DFT results

r²SCAN gives monoclinic Ca4Ni3C5 in C2/m a distance between nearest carbon atoms of 1.29 Å, a Ni–C nearest-neighbor distance of 1.79 Å and a Ca–C nearest-neighbor distance of 2.55 Å.

r²SCAN predicts that hexagonal Ti2InC in P6_3/mmc has a Ti–C nearest-neighbor distance of 2.12 Å and a Ti–In nearest-neighbor distance of 3.02 Å.

r2SCAN+rVV10 predicts that rhombohedral Y2MnFe in R3m has a Mn–Fe nearest-neighbor distance of 2.25 Å, an Y–Fe nearest-neighbor distance of 2.98 Å and an Y–Mn nearest-neighbor distance of 3.01 Å.

r²SCAN predicts that rhombohedral Sc8CN3 in R-3m has a Sc–N nearest-neighbor distance of 2.23 Å and a Sc–C nearest-neighbor distance of 2.25 Å.